Formula, Space group, Case, Theory, Remark, Result
melt-quenched amorphous InGaZnO₄ (quench rate 270 K/ps), -, "In atom (bonded to 5 O; to 6 O without the defect; 2.09 Å from the defect) at an O vacancy holding one H (charge +1; as H on metal; the missing O was bonded to 2 In and 1 Ga; nearest metals Ga at 1.9 Å, In at 2.1 Å, In at 2.5 Å, Ga at 3.5 Å and In at 3.5 Å)", LAK on r2SCAN geometries, "such values missed their lab check, which had only other elements; a learned potential made the glass", C_Q (e²qQ/h) of ¹¹⁵In 320 MHz
"hydroxylated α-cristobalite SiO₂(101) (single silanols, 4.9 OH/nm²)", -, "band of the C-C stretch of CH bonded to two C and Hf (mixed with the rock of CH3 bonded to N; skeletal bend at Hf bonded to five C, two N and O; the lower in wavenumber of 2 such; one mode per cell) at the reacting site before the step O-Hf(C5H5)(NMe2)2* → O-HfH(C5H5)(NMe2)* + MeN=CH2 (earlier: HfCp(NMe2)3 binds at O-H and loses NMe2 as HNMe2), lateral cell size 1.6 nm²", r2SCAN+rVV10, such values missed their lab check in r2SCAN+rVV10, harmonic wavenumber 1148 cm^-1; harmonic band position after H → D exchange 1089 cm^-1
gas-phase dissociation CuCp(PF3)⁺ → Cu(PF3)⁺ + Cp, -, -, ωB97M-V//ωB97X-D3(BJ), not checked against measurements, E_diss at 0 K 2.39 eV
La₄C₅Cl₂, "C2/m, #12", r2SCAN-optimized geometry with lattice parameters b < c < a, LAK + Boltzmann transport with a constant mean free path, the same calculation in r2SCAN missed its lab check, Hall carrier density at 295 K from the absolute value of the average Hall coefficient 1.46 ×10²² cm⁻³; Hall mobility at 295 K normalized to a 1 nm mean free path 1.50 cm²/(V s)
(111)-oriented fcc Cu/fcc Ir bimetallic interface, -, "written bottom/top, 16:13 surface unit cells matched, mismatch strain up to 1.6%, each crystal twisted by 14° from the previous one (close-packed rows)", PBEsol + Landauer transport, the same calculation in r2SCAN missed its lab check; an idealized interface, RA 0.572 fΩ m²; mean electron reflectance for upward incidence from the lower Cu 30.4 %; average reflection probability R for electrons incident from the upper Ir side 58.4 %; specific Landauer conductance (per unit area) 0.7767 ×10¹⁵ S/m²
antimony-doped wurtzite AlN (25% of cation sites), -, "zero stress, one Al₃₆Sb₁₂N₄₈ special quasirandom structure (SQS), single-domain", LDA, not checked against measurements, "33 component of the piezoelectric stress tensor e 0.23 C/m²; 31 component of the piezoelectric stress tensor e 0.21 C/m²; 15 component of the piezoelectric stress tensor e -0.23 C/m²; e31,eff of a substrate-clamped thin film 0.13 C/m²"
CsCl-type HfOs, -, after r2SCAN structural relaxation, LAK + Boltzmann transport with a constant relaxation time, the same calculation in r2SCAN missed its lab check on Hall coefficients for a constant mean free path, weak-field ordinary Hall coefficient at 295 K 8.53 ×10⁻¹⁰ m³/C
4H-SiC, P63mc, "Fe on Si's site, 4H polytype, charge 0, spin 2, on the hexagonal site of Si, about Cs symmetry, nucleus: Si with 4 C at 1.86 to 1.89 Å, 3.09 Å from the atom with the most spin, the lower in isotropic coupling's size of 2 such", HSE06, -, spin density integrated over the atom's Voronoi cell 0.021 electrons; Ns↑ − Ns↓ in the atom's PAW sphere 0.002 electrons; p-orbital spin population in the atom's PAW sphere 0.007 electrons; integrated d spin density inside the atomic PAW sphere 0.005 electrons
"monoclinic HfO₂(010) slab contacted on both sides by TiN(001), with a surplus of 3.7 O atoms nm⁻²", -, O atom (bonded to 3 Hf at 2.00 to 2.13 Å; 2.8 Å from the defect's centre; 4.2 Å into the monoclinic HfO2(010) from the electrode's outer plane) at F on O's site (2.0 Å into the monoclinic HfO2(010) from the electrode's outer plane) in a stack, LAK ΔSCF on r2SCAN geometries, atoms' shifts narrowly missed their lab check; one small model of the interface, O 1s core-level shift relative to the same atom in the defect-free structure 0.20 eV
"wurtzite-structure (B4) CoO(0001) with 5.7 bridging OH per nm², standing in for the native oxide of cobalt", -, "reaction Ru(tmm)(CO)3 → Ru(tmm)(CO)2* + CO (Ru(tmm)(CO)3 = tricarbonyl(trimethylenemethane)ruthenium) at a full inhibitor layer of acetylacetone (enol) (bound by Hacac + OH* → C5H7O2* + H2O; 2.8 per nm²), A = 1.40 nm², P = 10 Pa", transition-state theory on optB88-vdW//r2SCAN+rVV10, not checked against measurements; a higher saddle may lie on the way; this method nearly closes the oxide's gap; with estimated vibrations, "log10(net TOF / s⁻¹) at 150 °C, without competing reactions -23.4; log10(net TOF / s⁻¹) at 250 °C, without competing reactions -19.1; log10(net TOF / s⁻¹) at 350 °C, without competing reactions -16.1"
Cl loss from ZrH₂Cl⁺ to give ZrH₂⁺ in the gas phase, -, -, ωB97M-V//ωB97X-D3(BJ), not checked against measurements, E_diss at 0 K 4.73 eV
the aqueous cleavage of the Ge-Si bond of Ge(OH)2F-SiH3 (a cluster model of SiGe) by F⁻, -, "3 further explicit waters, etchant at 1 mol/L, associative path", ωB97M-V/C-PCM//B3LYP-D4, "this method missed its lab check; the change with temperature is unreliable; B3LYP-D4 and ωB97M-V disagree, so the saddle may be misplaced; ωB97M-V's barriers for Ge and SiGe are far above those from measured etch rates", lg(k/s⁻¹) per bond from Eyring theory at 80 °C and c(etchant) = 1 mol/L -9.9
gaseous WF5⁻, -, "triplet, anion of: tungsten pentafluoride", ωB97X-D3(BJ), -, zero-point energy 0.261 eV; lowest harmonic vibrational frequency 92 cm^-1; maximum harmonic wavenumber ν̃_max 642 cm^-1
reaction Al(iPr-amd)(CH3)2* → Al(CH3)2* + iPr-amd* on Cu(111), -, "iPr-amd: N,N'-diisopropylacetamidinate", RPBE//rev-vdW-DF2, "the reactant is unbound in this method, so this means little", activation barrier relative to the adsorbed reactant 1.73 eV
AlN in the B4 (wurtzite) structure, -, "stress-free, uniform polarization reversal through the layered hexagonal structure", RPA@r2SCAN on r2SCAN+rVV10 geometries, not checked against measurements, barrier height for polarization switching 243.0 meV per formula unit
zinc blende Ge₀.₅Si₀.₅, "F4̄3m, #216", "Ge-site Sb, ordered cell, defect charge +1, defect density 1e20 cm⁻³, scattering by free carriers not included", HSE06 (partly with r2SCAN force constants) + T-matrix and Boltzmann transport, "the same calculation in r2SCAN missed its lab check on dopants that give free carriers; the real, disordered material conducts heat much less well", average phonon-defect scattering rate at 0.5 THz 0.0047 ns⁻¹; average phonon-defect scattering rate at 1 THz 0.091 ns⁻¹; average phonon-defect scattering rate at 1.5 THz 0.65 ns⁻¹; average phonon-defect scattering rate at 2 THz 4.2 ns⁻¹; average phonon-defect scattering rate at 3 THz 44 ns⁻¹; average phonon-defect scattering rate at 4 THz 22 ns⁻¹